Calculated properties

| compound | symmetry | case | method | remark | result |
|---|---|---|---|---|---|
| Y2Sc2GaN5 | R3m | neutral Sc vacancy (site 2 of 2), 30-atom cell | hybrid DFT (HSE06) | doubtful: the moment doesn't fit the electron count, so bands are partly filled on this k-mesh | calculated largest gap near EF 1.420 eV; calculated electronic gap between occupied and empty levels 0.000 eV; total spin moment ms of the cell 2.5 μ_B; largest local magnetic moment (spin contribution) 0.358 μ_B |
| ordered LaP0.2As0.8(100) | Immm | 4.3 Å film | hybrid DFT (HSE06) | - | electron affinity 2.3 eV |
| Ag3Cu2Al2 | R3m | (11-20) surface, 7.0 Å film | DFT (r2SCAN) | - | average DOS within approximately ±0.2 eV of the Fermi level 0.269 states/eV per atom |
| NbSiSe | P4/nmm | neutral Se vacancy, 48-atom cell | r2SCAN+D3(BJ) | - | average DOS within approximately ±0.4 eV of the Fermi level 0.407 states/eV per atom |
| Sc5AsSe4 | Immm | neutral Se vacancy (site 1 of 2), 30-atom cell | r2SCAN+D3(BJ)-ATM+SOC | - | average DOS within approximately ±0.4 eV of the Fermi level 0.560 states/eV per atom |
| Fe3Al2Ge(10-10) | P6_3/mmc | 4.2 Å film | DFT (r2SCAN) | - | surface energy γ 1.8 J m⁻² |
| ordered In0.6Ga0.4Te(110) | I4/mmm | 12.1 Å film | hybrid DFT (HSE06) | - | calculated E_gap 0.0 eV |
| TiTaWAl(110) | P4mm | 4.6 Å film | r2SCAN+SOC | - | average DOS within approximately ±0.2 eV of the Fermi level 1.065 states/eV per atom |
| HfNi3Ge2 | P6_3/mmc | neutral Ge-on-Ni antisite (11-fold site), 36-atom cell | DFT (r2SCAN) | - | average DOS within approximately ±0.4 eV of the Fermi level 0.475 states/eV per atom |
| In2Al2PAs3 | Cmm2 | - | DFT (PBEsol) | - | bulk modulus K 67 GPa |
| Cu3Al2 | R-3m | (10-11) surface, 9.3 Å film | EAM (force field) | - | surface energy γ 1.3 J m⁻² |
| ScVAu4 | P4/mmm | neutral Au-on-Sc antisite, 24-atom cell, from the pure elements | PET-OMat-S (machine-learned potential) | - | formation energy 2.6 eV |